Simulation summary

MoRh5Ga4 (110) in P4/mmm, 8.1 Å film / HSE06 / calculated band gap 0.00 eV
ScAu4 (001) in I4/m, 8.1 Å film / HSE06 / calculated band gap 0.00 eV
ordered Al1.5Ga0.5SSe2 in P1 / PBEsol (remark: doubtful: it relaxed to a cell whose proportions differ from the given one's by over 8%) / calculated band gap 1.78 eV
RbPdF6 (11-20) in R-3m, 3.9 Å film / r²SCAN+rVV10 / calculated band gap 0.00 eV
AgIn2Te3I in Cm / PBEsol / calculated band gap 0.44 eV
Ag7Cu2 in P-1 / HISS / calculated band gap 0.00 eV
Tl5BiSe4 (010) in C2/m, 4.3 Å film / r2SCAN / calculated band gap 1.70 eV
Li2ReBr6 in P-31m / HISS (remark: not the ground state) / calculated band gap 3.32 eV
Ta5VCo10 in Immm / HSE06 / calculated band gap 0.00 eV
RuCo3Cu in R3m / r2SCAN / calculated band gap 0.00 eV
Ca2Pt2In (100) in C2/c, 14.5 Å film / PBEsol / calculated band gap 0.00 eV
Ba2Sr7, (10-11)-oriented film, about 10 Å thick ({811} on the underlying cubic axes), with Ca for the outermost Sr / r2SCAN / calculated band gap 0.00 eV